Computed values

When C26H30Cu2N4O10 [P-1] is calculated with r2SCAN+rVV10, the conduction-band density-of-states effective mass is 15 m_e, the conduction-band effective DOS at 300 K is 1.4e+21 cm⁻³, the ΔE to next CB (same spin) is 1.12 eV, the density of states effective mass of holes is 21 m_e, the effective density of states in the valence band at 300 K is 2.5e+21 cm⁻³ and the valence-band separation E_v1 − E_v2 within the VBM spin channel is 0.37 eV.

When K2AgU2Se6 [C2/m] is calculated with r2SCAN+rVV10, the conduction-band density-of-states effective mass is 2.9 m_e, the conduction-band effective DOS at 300 K is 1.2e+20 cm⁻³, the ΔE to next CB (same spin) is 0.02 eV, the energy of the opposite-spin conduction band minimum above the CBM is 1.06 eV, the hole mass is 1.5 m_e and the density of states effective mass of holes is 1.9 m_e.

We ran r2SCAN on LuFeH5 [Cmcm] and found that its conduction-band density-of-states effective mass is 5.1 m_e, its conduction-band effective DOS at 300 K is 2.9e+20 cm⁻³, its E_CB2 − E_CB1 is 0.16 eV, its hole mass is 8.6 m_e, its density of states effective mass of holes is 19 m_e and its effective density of states in the valence band at 300 K is 2.1e+21 cm⁻³.

When Ca2CoSbO6 [P21/m] is calculated with r2SCAN+U, the conduction-band density-of-states effective mass is 20 m_e, the conduction-band effective DOS at 300 K is 2.2e+21 cm⁻³, the ΔE to next CB (same spin) is 0.00 eV, the hole mass is 2.3 m_e, the density of states effective mass of holes is 7.5 m_e and the effective density of states in the valence band at 300 K is 5.2e+20 cm⁻³.

When CaFeInO4 [Cmcm] is calculated with r2SCAN+U, the conduction-band density-of-states effective mass is 0.48 m_e, the conduction-band effective DOS at 300 K is 8.4e+18 cm⁻³, the ΔE to next CB (same spin) is 0.53 eV, the hole mass is 2.0 m_e, the density of states effective mass of holes is 3.0 m_e and the effective density of states in the valence band at 300 K is 1.3e+20 cm⁻³.

When Cs2Pa3NpO12 [R-3m] is calculated with r2SCAN, the conduction-band density-of-states effective mass is 33 m_e, the conduction-band effective DOS at 300 K is 4.8e+21 cm⁻³, the E_CB2 − E_CB1 is 0.86 eV, the hole mass is 2.2 m_e, the density of states effective mass of holes is 2.1 m_e and the effective density of states in the valence band at 300 K is 7.4e+19 cm⁻³.

When GdMoO4F [P21/c] is calculated with r2SCAN, the conduction-band density-of-states effective mass is 6.6 m_e, the conduction-band effective DOS at 300 K is 4.3e+20 cm⁻³, the ΔE to next CB (same spin) is 0.00 eV, the hole mass is 4.3 m_e, the density of states effective mass of holes is 5.2 m_e and the effective density of states in the valence band at 300 K is 3e+20 cm⁻³.

We ran r2SCAN on AgPO2F2 [C2/c] and found that its conduction-band density-of-states effective mass is 0.94 m_e, its conduction-band effective DOS at 300 K is 2.3e+19 cm⁻³, its E_CB2 − E_CB1 is 0.90 eV, its hole mass is 5.0 m_e, its density of states effective mass of holes is 7.7 m_e and its effective density of states in the valence band at 300 K is 5.3e+20 cm⁻³.

We ran r2SCAN+rVV10 on C22H28MnN6O10S2 [P-1] and found that its conduction-band density-of-states effective mass is 4.1 m_e, its conduction-band effective DOS at 300 K is 2.1e+20 cm⁻³, its ΔE to next CB (same spin) is 0.26 eV, its energy of the opposite-spin conduction band minimum above the CBM is 0.00 eV, its density of states effective mass of holes is 11 m_e and its effective density of states in the valence band at 300 K is 9.6e+20 cm⁻³.

When KAgC2 [P4/mmm] is calculated with r2SCAN, the conduction-band density-of-states effective mass is 1.2 m_e, the conduction-band effective DOS at 300 K is 3.2e+19 cm⁻³, the E_CB2 − E_CB1 is 2.00 eV, the hole mass is 1.3 m_e, the density of states effective mass of holes is 2.0 m_e and the effective density of states in the valence band at 300 K is 6.9e+19 cm⁻³.

When Rb2ZrAt6 [Fm-3m] is calculated with r2SCAN+rVV10, the conduction-band density-of-states effective mass is 5.3 m_e, the conduction-band effective DOS at 300 K is 3e+20 cm⁻³, the E_CB2 − E_CB1 is 0.00 eV, the hole mass is 0.89 m_e, the density of states effective mass of holes is 3.6 m_e and the effective density of states in the valence band at 300 K is 1.7e+20 cm⁻³.

We ran r2SCAN+U on NaZnVCl6 [P-31c] and found that its conduction-band density-of-states effective mass is 7.1 m_e, its conduction-band effective DOS at 300 K is 4.8e+20 cm⁻³, its ΔE to next CB (same spin) is 0.00 eV, its hole mass is 12 m_e, its density of states effective mass of holes is 15 m_e and its effective density of states in the valence band at 300 K is 1.5e+21 cm⁻³.

When BiCdInCl6 [P-31c] is calculated with r2SCAN+rVV10, the conduction-band density-of-states effective mass is 3.5 m_e, the conduction-band effective DOS at 300 K is 1.6e+20 cm⁻³, the E_CB2 − E_CB1 is 0.00 eV, the hole mass is 1.1 m_e, the density of states effective mass of holes is 1.7 m_e and the effective density of states in the valence band at 300 K is 5.7e+19 cm⁻³.

We ran r2SCAN+U on Ni5O8 [R-3m] and found that its conduction-band density-of-states effective mass is 1.9 m_e, its conduction-band effective DOS at 300 K is 6.7e+19 cm⁻³, its ΔE to next CB (same spin) is 0.15 eV, its energy of the opposite-spin conduction band minimum above the CBM is 0.02 eV, its hole mass is 2.0 m_e and its density of states effective mass of holes is 2.8 m_e.

When CsK3Se2 [Pmc21] is calculated with r2SCAN+rVV10, the conduction-band density-of-states effective mass is 0.30 m_e, the conduction-band effective DOS at 300 K is 4.1e+18 cm⁻³, the E_CB2 − E_CB1 is 0.99 eV, the hole mass is 3.9 m_e, the density of states effective mass of holes is 4.8 m_e and the effective density of states in the valence band at 300 K is 2.6e+20 cm⁻³.

We ran r2SCAN+U on Fe9(PO4)8 [P-1] and found that its conduction-band density-of-states effective mass is 11 m_e, its conduction-band effective DOS at 300 K is 9.4e+20 cm⁻³, its ΔE to next CB (same spin) is 0.00 eV, its energy of the opposite-spin conduction band minimum above the CBM is 0.06 eV, its density of states effective mass of holes is 14 m_e and its effective density of states in the valence band at 300 K is 1.3e+21 cm⁻³.

When C8H7FO2 [P21/c] is calculated with r2SCAN+rVV10, the conduction-band density-of-states effective mass is 8.0 m_e, the conduction-band effective DOS at 300 K is 5.6e+20 cm⁻³, the E_CB2 − E_CB1 is 0.00 eV, the hole mass is 2.4 m_e, the density of states effective mass of holes is 3.4 m_e and the effective density of states in the valence band at 300 K is 1.6e+20 cm⁻³.

When Tl2OsCl6 (thallium(I) hexachloroosmate(IV)) [C2/m] is calculated with r2SCAN+rVV10, the conduction-band density-of-states effective mass is 4.1 m_e, the conduction-band effective DOS at 300 K is 2.1e+20 cm⁻³, the ΔE to next CB (same spin) is 0.04 eV, the hole mass is 4.3 m_e, the density of states effective mass of holes is 6.0 m_e and the effective density of states in the valence band at 300 K is 3.7e+20 cm⁻³.

When C4H8ClNO2S [P21/c] is calculated with r2SCAN+rVV10, the conduction-band density-of-states effective mass is 8.5 m_e, the conduction-band effective DOS at 300 K is 6.2e+20 cm⁻³, the E_CB2 − E_CB1 is 0.00 eV, the hole mass is 5.8 m_e, the density of states effective mass of holes is 12 m_e and the effective density of states in the valence band at 300 K is 1.1e+21 cm⁻³.

We ran r2SCAN on CsAgTeF6 [P1] and found that its conduction-band density-of-states effective mass is 1.6 m_e, its conduction-band effective DOS at 300 K is 5.1e+19 cm⁻³, its E_CB2 − E_CB1 is 1.19 eV, its hole mass is 13 m_e, its density of states effective mass of holes is 15 m_e and its effective density of states in the valence band at 300 K is 1.5e+21 cm⁻³.

We ran r2SCAN on Sr2ZnRhO6 [Fm-3m] and found that its conduction-band density-of-states effective mass is 1.9 m_e, its conduction-band effective DOS at 300 K is 6.4e+19 cm⁻³, its ΔE to next CB (same spin) is 0.39 eV, its hole mass is 1.6 m_e, its density of states effective mass of holes is 3.1 m_e and its effective density of states in the valence band at 300 K is 1.4e+20 cm⁻³.

When NaFe(PO4)F [C2/c] is calculated with r2SCAN+U, the conduction-band density-of-states effective mass is 38 m_e, the conduction-band effective DOS at 300 K is 5.9e+21 cm⁻³, the ΔE to next CB (same spin) is 0.00 eV, the hole mass is 2.3 m_e, the density of states effective mass of holes is 2.3 m_e and the effective density of states in the valence band at 300 K is 8.5e+19 cm⁻³.

We ran r2SCAN+U on Mg30FeCrO32 [Pmmm] and found that its conduction-band density-of-states effective mass is 7.7 m_e, its conduction-band effective DOS at 300 K is 5.3e+20 cm⁻³, its ΔE to next CB (same spin) is 0.00 eV, its energy of the opposite-spin conduction band minimum above the CBM is 0.17 eV, its hole mass is 31 m_e and its density of states effective mass of holes is 7.5 m_e.

We ran r2SCAN on cubic strontium difluoride [Fm-3m] and found that its conduction-band density-of-states effective mass is 0.53 m_e, its conduction-band effective DOS at 300 K is 9.7e+18 cm⁻³, its E_CB2 − E_CB1 is 3.21 eV, its hole mass is 3.0 m_e, its density of states effective mass of holes is 12 m_e and its effective density of states in the valence band at 300 K is 1e+21 cm⁻³.